Calculated properties

compound  system  theory  remark  Δns in the atomic sphere relative to the same atom without the defect
amorphous InGaZnO4 cooled from the melt at 270 K/ps  In atom (with a share of the trapped electrons; neighbours O at 2.07, 2.19, 2.19, 2.23 and 2.41 Å; nearest metal In at 2.84 Å; 3.82 Å from the defect) at an O vacancy holding one H (charge -1; as H on metal; the missing O was bonded to 2 In and 1 Zn; nearest metals In at 1.9 Å, In at 2.0 Å, In at 2.6 Å, Ga at 3.2 Å and Ga at 3.3 Å)  r2SCAN meta-GGA  a learned potential made the glass; metals trap two of the electrons, and in HSE06 such forms are almost never as stable as charge +1; includes a lasting rearrangement of the glass  0.05